{"formula": "amorphous SiO2 on amorphous InGaZnO4 (model 2)", "case": "Si atom (bonded to 1 H at 1.47 Å and 3 O at 1.61 to 1.64 Å; bonded to the added H; 3.4 Å into the amorphous SiO2 from the interface) at an O vacancy with added H (charge +1; 2.8 Å into the amorphous SiO2 from the interface) in a stack", "xc": "r2SCAN ΔSCF on HSE06 geometries", "remark": "atoms' shifts narrowly missed their lab check; one small model of the interface; atoms move off their sites; the frozen core made Si's shifts 12% too large in test molecules", "Si 2p binding energy shift relative to the average inside the defect-free amorphous SiO2 [eV]": -0.18}
{"formula": "InGaZnO4", "sg": "P2/m, monoclinic", "case": "Si–vacancy defect pair (Si_Ga–V_O), with an ordered cation distribution, O site with local environment 1 Ga + 3 In, mean neighbour distance 2.15 Å, net spin moment 1 μB when the charge is +2 and 0 μB when it is +1, in a metastable geometry when it is +1", "xc": "DD-r2SCAN", "remark": "one charge is never the lowest (negative U); the pair isn't bound at some charges; such values missed their lab check", "emission FWHM at 0 K for hole capture in charge state +1 [eV]": 0.46}
{"formula": "GaN:Ge with compensating cation vacancies, layered hexagonal with the layers fixed flat, cation-site fractions 18.8% Ge and 6.25% vacant", "case": "cell and ions relaxed to zero stress, single Ga36Ge9N48 SQS cell", "xc": "LDA", "remark": "not checked against measurements", "energy difference from the wurtzite phase, E − E_wurtzite [meV per formula unit]": 386.7}
{"formula": "clean tungsten (110) surface", "case": "reaction Mo(cht)(CO)3 → C10H7MoO3* + H* (by C-H scission; Mo(cht)(CO)3 = tricarbonyl(cycloheptatriene)molybdenum) at a full inhibitor layer of (dimethylamino)trimethylsilane (bound by SiMe3(NMe2) → SiC5H14N* + ½ H2; 2.0 per nm²), less one molecule per cell,, 1.48 nm² supercell, gas pressure 10 Pa", "xc": "transition-state theory on r2SCAN+rVV10", "remark": "not checked against measurements; an unconfirmed saddle; other bonds change too; with estimated vibrations", "Arrhenius activation energy referenced to the adsorbed state at 250 °C [eV]": 0.62, "log10 of the frequency factor for reaction of the adsorbed molecule in s⁻¹ at 250 °C": 13.1, "log10(k/s⁻¹) from the adsorbed state at 250 °C": 7.1, "common logarithm of the rate coefficient for the reverse process (per second) at 250 °C": 3.7, "log10 of the reaction probability per surface collision at 250 °C": 0.0}
{"formula": "β-Si3N4(0001) with 6.0 NH2 and 6.0 NH per nm²", "case": "etch step (*N)2(*NH)SiH + HF(g) + H2O(g) → (*N)2SiHF···*NH2 + H2O(g) (HF adding across the Si-N back bond (to *NH), with H2O as the proton's relay), 1.50 nm² cell", "xc": "RPBE//r2SCAN+rVV10", "remark": "r2SCAN+rVV10 missed its lab check on barriers", "ΔE‡ relative to the adsorbed reactants [eV]": 1.02, "transition-state energy relative to the separated reactants [eV]": 0.57, "ΔE‡_rev (adsorbed products → TS) [eV]": 0.39, "overall energy barrier (largest increase from any state to a subsequent one, including desorption) [eV]": 1.02}
{"formula": "tetragonal (P42/nmc) HfO2 with Y on 6.25% of the cation sites and compensating vacancies on 1.56% of the O sites", "case": "clamped to the polar phase's (111) plane at +3% biaxial strain, in its own lowest orientation, one quasi-random Hf30Y2O63 cell", "xc": "GGA-PBEsol", "remark": "not checked against measurements; the tetragonal cell is distorted, and is tetragonal only on average", "direction-averaged optical permittivity": 5.01}
{"formula": "monoclinic HfO2", "case": "La–vacancy defect pair (La_Hf–V_O), charge 0, spin 1/2, on the O site with 3 Hf at a mean 2.08 Å, about C1 symmetry, nucleus: Hf with 6 O at 2.06 to 2.17 Å, with the most spin", "xc": "HSE", "∫(ρ↑ − ρ↓) dV over the atom's Voronoi cell [electrons]": 0.236, "s-projected spin magnetization within the atom's PAW sphere [electrons]": 0.005, "p-orbital spin population in the atom's PAW sphere [electrons]": 0.008, "d-orbital spin population in the atom's PAW sphere [electrons]": 0.088}
{"formula": "dissociative attachment of a free electron to SnOCl2 (gas phase, products SnOCl⁻ and Cl)", "xc": "CCSD(T)//ωB97X-D3(BJ)", "remark": "not checked against measurements", "thermochemical reaction threshold ΔE(0 K) [eV]": -0.47}
{"formula": "bare W(110) against amorphous Si3N4 having 4.3 NH2 and 4.3 NH sites per nm²", "case": "initial uptake of tetrakis(dimethylamido)hafnium after the inhibitor C6H6 (100 Pa; a layer with a one-molecule gap in each cell wherever it stays), precursor partial pressure 10 Pa", "xc": "transition-state theory on r2SCAN+rVV10 (no better than guessing on published processes)", "remark": "this method missed its lab check on sticking probabilities; first steps on ideal surfaces, not a film's selectivity; one patch of a glass that a learned potential made; the slab has a lower form; this approach missed its lab check on selectivity; uptake on W(110) is rough", "log10 of the W(110)/Si3N4 uptake rate ratio at 150 °C": -0.5, "log10 of the W(110)/Si3N4 uptake rate ratio at 250 °C": -0.8, "log10 of the W(110)/Si3N4 uptake rate ratio at 350 °C": -0.7}
{"formula": "the 180° domain wall on (010) in polar orthorhombic (Pca21) Hf0.917La0.042Ta0.042O2", "case": "with the tetragonal pattern kept and the polar layers in register, one random arrangement of 216 sites", "xc": "HSE06 on r2SCAN+rVV10 geometries", "remark": "not checked against measurements", "mean barrier for the wall to move one step, held flat (with oxygen staying in its cation tetrahedron) [mJ/m²]": 92}
{"formula": "3-cation-layer free-standing (110) slab of NaCl-type GaN (Fm-3m)", "case": "uncovered surfaces", "xc": "r2SCAN+rVV10", "remark": "not checked against measurements; unsure, as the film's gap is nearly or fully closed in r2SCAN+rVV10; rough", "triplet energy relative to the singlet [eV]": 0.9}
{"formula": "isolated neutral Al–Kr diatomic system", "case": "lowest electronic state found, relative to the separated-atom limit", "xc": "scalar-relativistic LDA", "remark": "not checked against measurements", "two-body interaction energy at 0.5 Å separation [eV]": 971.7, "two-body interaction energy at 0.6 Å separation [eV]": 558.1, "two-body interaction energy at 0.7 Å separation [eV]": 329.7, "two-body interaction energy at 0.8 Å separation [eV]": 207.7, "two-body interaction energy at 0.9 Å separation [eV]": 138.6, "two-body interaction energy at 1 Å separation [eV]": 95.85}
{"formula": "the aqueous equilibrium [VO2F(OH)]⁻ ⇌ [VO3F]²⁻ + H⁺", "xc": "r2SCAN-D4/SMD//B3LYP-D4 with 12 explicit outer waters", "remark": "the same calculation in ωB97M-V/SMD missed its lab check; the method's mean absolute error on like measurements is 2.6 log units", "pK_a at 25 °C": 4.6}
{"formula": "interstitial hydrogen in amorphous indium gallium zinc oxide (In:Ga:Zn = 1:1:2)", "case": "S7 (162-atom structural model)", "xc": "HISS + transition-state theory with r2SCAN prefactors", "remark": "a learned potential made the glass; the activation energy is too high, to judge by measurements; corrected for the glass's own relaxation", "activation energy Ea for diffusion of the defect with charge +1 between 100 and 400 °C [eV]": 1.21, "common logarithm of the pre-exponential diffusion constant D₀ in cm² s⁻¹, charge state +1, 100 to 400 °C": -1.3}
{"formula": "uncovered, distorted (100) face of TaN in its cubic phase", "case": "surface Ta atom (bonded to H and 5 N; 0.5 Å below the adsorbate-free surface's top heavy atom) beside reacted EtCOOH (split into C3H5O2 (on Ta) and H (on Ta)), 0.65 nm⁻² coverage", "xc": "r2SCAN ΔSCF on r2SCAN+rVV10 geometries", "remark": "its lab check passed, but had no case like this; the thin slab distorts; the surface is metastable, as it has a lower form; the slab is probably too thin, so it may be 0.4 eV off; its calibration, in a metal, may not carry over; other products may be lower", "EB(Ta 4f7/2) (EF = 0, calibrated to one experimental line) [eV]": 23.84}
{"formula": "(3 NH2 + 1 NH3) per 4 top Al atoms on AlN(0001)", "case": "reaction N-H* + Hf(MeCp)2Me2 → N-Hf(MeCp)2Me* + CH4 (with that N pulled off the surface in the product's settled form, so that the unit has no bond to the surface; Hf(MeCp)2Me2 = dimethylbis(methylcyclopentadienyl)hafnium), in-plane cell area 1.00 nm²", "xc": "HSE06-D3(BJ)//r2SCAN+rVV10", "remark": "r2SCAN+rVV10 missed its lab check on barriers; the polar slab has an unscreened field; the saddle covers only part of the step", "transition-state energy relative to the adsorbed state [eV]": 2.23, "transition-state energy relative to the separated reactants [eV]": 1.43}
{"formula": "isolated neutral P–Cl diatomic system", "case": "head-on impact, CM-frame energies, lowest electronic state obtained", "xc": "scalar-relativistic ωB97M-V", "remark": "not checked against measurements", "minimum internuclear distance at a collision energy of 1000 eV [angstrom]": 0.4284, "minimum internuclear distance at a collision energy of 3000 eV [angstrom]": 0.2633}
{"formula": "B-Nb2O5", "sg": "C2/c", "case": "interstitial Ti", "xc": "r²SCAN", "remark": "this charge state isn't settled", "shortest Ti–O separation, defect charge +2 [angstrom]": 1.91}
{"formula": "CH2C(O)CHN(CH2)CH2O* → CH2N(CH2)CHC(CH2)O* + O* on Cu(111)", "xc": "harmonic transition-state theory on rev-vdW-DF2", "remark": "this method missed its lab check on barriers", "200 °C forward rate constant, log10(k/s⁻¹)": 6.1, "300 °C forward rate constant, log10(k/s⁻¹)": 7.2, "400 °C forward rate constant, log10(k/s⁻¹)": 8.1, "log10(k_rev/s⁻¹) at 300 °C, per site at unit coverages": 11.4}
{"formula": "SiH4 adsorbed on bare monoclinic ZrO2(001)", "case": "coverage 0.93 per nm², intact", "xc": "r2SCAN+rVV10", "remark": "the surface is metastable, as it has a lower form; at best metastable, as a reacted form is lower in r2SCAN+rVV10; a bond of the surface opens", "slab deformation energy [eV]": 1.31, "adsorbate contribution to the deformation energy [eV]": 2.17, "interaction energy of the strained adsorbate and surface in the distortion/interaction analysis [eV]": -5.03, "nonlocal dispersion contribution to the adsorption energy [eV]": -0.28, "ΔE_ZPE on adsorption [eV]": 0.11, "maximum harmonic frequency of the adsorbate [cm^-1]": 2270}
{"formula": "gas-phase reaction MoH2Cp2 + cyclo[OSiH2OSiH2] → MoH(OSiH2OSiH3)Cp2", "case": "second reactant: a molecular model of a siloxane ring of two Si; surface modeled: silica", "xc": "transition-state theory with Eckart tunneling on r2SCAN-D4//ωB97X-D3(BJ)", "remark": "not checked against measurements", "log₁₀ of the rate coefficient in cm³ molecule⁻¹ s⁻¹ at 100 °C in the high-pressure limit": -33.8, "log₁₀ of the rate coefficient in cm³ molecule⁻¹ s⁻¹ at 200 °C in the high-pressure limit": -29.6, "log₁₀ of the rate coefficient in cm³ molecule⁻¹ s⁻¹ at 300 °C in the high-pressure limit": -26.9, "log₁₀ of the rate coefficient in cm³ molecule⁻¹ s⁻¹ at 400 °C in the high-pressure limit": -24.9}
{"formula": "O2 dissociation (O2* → 2 O*) on Rh(111) with 6.0 preadsorbed CO per nm²", "case": "slab cell with a surface area of 1.01 nm²", "xc": "rev-vdW-DF2", "remark": "this method missed its lab check on clean surfaces' barriers", "forward barrier Ea,fwd, referenced to the adsorbed reactant [eV]": 0.18, "reverse reaction barrier with respect to separately adsorbed products [eV]": 2.49, "ETS(covered) − ETS(clean), both relative to the gas phase [eV]": 0.32}
{"formula": "amorphous GaZnO_x (Ga/Zn = 1/5)", "case": "O atom (bonded to 4 Zn; 3.58 Å from the defect) at an O vacancy holding two H (charge 0; as two H on metals; the missing O was bonded to 4 Zn; nearest metals Zn at 1.7 Å, Zn at 1.8 Å, Zn at 2.8 Å, Zn at 2.9 Å and Zn at 3.7 Å)", "xc": "HSE06 on r2SCAN geometries", "remark": "such values missed their lab check; a learned potential made the glass", "¹⁷O quadrupole coupling constant (C_Q) [MHz]": 1.62}
{"formula": "V(100) substrate with a pseudomorphic Ni coating", "xc": "rev-vdW-DF2", "remark": "the same calculation in r2SCAN+rVV10 missed its lab check on wetting; the program warned about an electronic state", "adsorption energy per atom of the first monolayer, free-atom reference (positive = exothermic) [eV]": 5.41}
{"formula": "the gas-phase reaction Mo(CH2CHCH2)4 → MoH(CH2CHCH2)3 + CH2CCH2", "xc": "rev-vdW-DF2//PBE0-D3(BJ)", "remark": "not checked against measurements", "ΔH_298K of reaction [kJ/mol]": 190.6}
{"formula": "gas-phase dissociative ionization e⁻ + TeH(SiMe3) → Te(SiMe3)⁺ + H + 2 e⁻", "xc": "r2SCAN-D4//ωB97X-D3(BJ)", "remark": "not checked against measurements", "thermochemical reaction threshold ΔE(0 K) [eV]": 10.58}
{"formula": "isolated neutral Mn–Nb diatomic system", "case": "head-on impact, CM-frame energies, lowest electronic state obtained", "xc": "scalar-relativistic r2SCAN", "remark": "not checked against measurements", "minimum internuclear distance at a collision energy of 1 eV [angstrom]": 1.536, "minimum internuclear distance at a collision energy of 3 eV [angstrom]": 1.472, "minimum internuclear distance at a collision energy of 10 eV [angstrom]": 1.351, "minimum internuclear distance at a collision energy of 30 eV [angstrom]": 1.196, "minimum internuclear distance at a collision energy of 100 eV [angstrom]": 0.988, "minimum internuclear distance at a collision energy of 300 eV [angstrom]": 0.794}
{"formula": "AlHMe2 adsorbed on bare anatase TiO2(101)", "case": "coverage 0.86 per nm², intact", "xc": "HSE06-D3//r2SCAN+rVV10", "remark": "not checked against measurements; counts from the monomer, though the vapour can be largely dimers", "E_slab+ads − E_slab − E_ads,free [eV]": -2.18}
{"formula": "H⁻ production by DEA to gas-phase CH3Br with CH2Br as the neutral fragment", "xc": "CCSD(T)//ωB97X-D3(BJ)", "remark": "not checked against measurements", "thermochemical reaction threshold ΔE(0 K) [eV]": 3.54}
{"formula": "the aqueous oxidation of the Si-Ge bond of SiH3-GeH3 (a cluster model of SiGe) by peracetic acid", "case": "3 further explicit waters, etchant at 1 mol/L, one-step oxidation", "xc": "r2SCAN-D4/SMD//B3LYP-D4", "remark": "this method missed its lab check", "ΔG of the reactant complex vs. separated reactants (25 °C) [kJ/mol]": 24.4, "Gibbs energy of the transition state relative to the separated reactants (Si-O forms, Ge-O forms, Si-Ge breaks, O-O breaks and H transfer, 25 °C) [kJ/mol]": 73.4, "relative Gibbs energy of the post-reaction complex (25 °C, separated reactants as zero) [kJ/mol]": -395.9}
{"formula": "α-Ta2C", "case": "r2SCAN lattice parameters and atomic positions", "xc": "LAK + Boltzmann transport with a constant mean free path", "remark": "the same calculation in r2SCAN missed its lab check", "ordinary RH (B ∥ a, B → 0, 295 K) [×10⁻¹⁰ m³/C]": -13.2, "initial slope dρ_H/dB of the ordinary Hall resistivity at 295 K for B ∥ c (negative if electron-like) [×10⁻¹⁰ m³/C]": -10.4, "ordinary ⟨RH⟩ (295 K, B → 0, orientation average) [×10⁻¹⁰ m³/C]": -12.3}
{"formula": "4H-SiC", "sg": "P63mc, hexagonal", "case": "substitutional Sn impurity at the Si site (Sn_Si), 4H, hexagonal silicon site, neutral charge state", "xc": "GGA-PBEsol", "remark": "from a small supercell, whose images affect the defect strongly", "d(Sn–C) for the 3 closest C atoms [angstrom]": 2.08, "radial force constant kr between Sn and each of its 3 nearest C neighbours [eV/Å²]": 12.7, "d(Sn–C) for the 4th nearest C atom [angstrom]": 2.09, "spring constant along the line from tin to the 4th closest carbon atom [eV/Å²]": 11.7}